Computed values

Within DFT-r2SCAN, substitutional Ni on the B site in zinc-blende boron phosphide (F-43m) (charge state +1) (remark: rough, as its electronic state depends on the k-points) is found to have a Ni displacement from the ideal lattice site of 0.18 Å.